{"formula": "BaCuGa3", "sg": "I4mm", "case": "neutral interstitial oxygen atom, supercell of 25 atoms", "xc": "LDA", "density of states within about 0.4 eV of the Fermi energy [states/eV per atom]": 0.420}